DFT results

According to RPBE//rev-vdW-DF2, the splitting of adsorbed H₂ into 2 adsorbed hydrogen atoms on the ruthenium (0001) surface carrying 2.0 CH₂CHCHCH₂ species per square nanometer (1.02 nm² cell) (remark: an adsorbed state may be short-lived) has an activation barrier from the adsorbed reactant of 0.00 eV.
At the RPBE//rev-vdW-DF2 level, the reaction Mo(N(CH3)2)* → Mo* + N(CH3)2* on Mo(110) shows an activation barrier from the adsorbed reactant of 0.55 eV.
At the rev-vdW-DF2 level, MoOBr₄(ads) → MoBr₄(ads) + O(ads) on Si-terminated tetragonal MoSi₂(112) (remark: this method missed its lab check; the surface itself rearranges; a lower path, on which other bonds change too, may exist; only an estimate, as no saddle converged) shows an activation barrier from the adsorbed reactant of 0.33 eV.
According to rev-vdW-DF2, the loss of one O atom from adsorbed CH₃O to the Ni/Si-terminated NiSi(111) surface, leaving CH₃* and O* (remark: this method missed its lab check) has an activation barrier from the adsorbed reactant of 1.57 eV.
According to RPBE//rev-vdW-DF2, the dissociation of adsorbed CHNH₂ into adsorbed CHNH and H on Co(0001) has an activation barrier from the adsorbed reactant of 0.94 eV.
At the rev-vdW-DF2 level, the formation of adsorbed carbon and boron atoms from BC adsorbed on Rh(211) (remark: this method missed its lab check) shows an activation barrier from the adsorbed reactant of 0.53 eV.
At the optB88-vdW//rev-vdW-DF2 level, the surface reaction SiHCH₃_ads → CH₃_ads + SiH_ads over Cu(111) (remark: the same calculation in rev-vdW-DF2 missed its lab check) shows an activation barrier from the adsorbed reactant of 1.17 eV.
According to r2SCAN+rVV10//rev-vdW-DF2, the reaction Rh(CH3C(CH2)CH3)(CO)2* → Rh(CO)2* + CH3C(CH2)CH3* on Al/Rh-terminated RhAl(110) (remark: the same calculation in rev-vdW-DF2 missed its lab check) has an activation barrier from the adsorbed reactant of 0.67 eV.